First-principles data

Calculations on one Ar atom in LaAlO3 (amorphous) (at one cell's bottleneck, in a ring of 4 Al, 2 La and 6 O atoms, centred 1.13 Å from the nearest atom of the undisturbed glass, closest contact Ar to O 2.59 Å) with r2SCAN+rVV10 (remark: a learned potential made the glass; bonds of the glass change) yield a length of the activated jump of 4.6 angstrom, a max. net displacement of a matrix atom in the diffusion jump of 0.9 angstrom, a hopping barrier for that one jump from its shallower minimum, using coarser settings of 0.76 eV and a ΔE‡ for that one hop from the deeper to the shallower site (coarser settings) of 1.72 eV.
Calculations on one N2 molecule in InGaZnO4 (amorphous) (at one cell's bottleneck, in a ring of 4 In, 2 Zn and 6 O atoms, centred 1.84 Å from the nearest atom of the undisturbed glass, closest contact N to Zn 2.06 Å) with r2SCAN+rVV10 (remark: a learned potential made the glass; bonds of the glass change; a lower path may be missing) yield a length of the activated jump of 2.4 angstrom, a max. net displacement of a matrix atom in the diffusion jump of 2.1 angstrom, a hopping barrier for that one jump from its shallower minimum, using coarser settings of 1.00 eV and a ΔE‡ for that one hop from the deeper to the shallower site (coarser settings) of 1.20 eV.
Calculations on one CH4 molecule in TiSi2O6 (amorphous) (at one cell's bottleneck, in a ring of 2 Ti, 5 Si and 7 O atoms, centred 1.8 Å from the nearest atom of the undisturbed glass, closest contact H to O 1.99 Å) with r2SCAN+rVV10 (remark: a learned potential made the glass; bonds of the glass change; a lower path may be missing) yield a length of the activated jump of 3.9 angstrom, a max. net displacement of a matrix atom in the diffusion jump of 1.3 angstrom, a hopping barrier for that one jump from its shallower minimum, using coarser settings of 0.20 eV and a ΔE‡ for that one hop from the deeper to the shallower site (coarser settings) of 1.66 eV.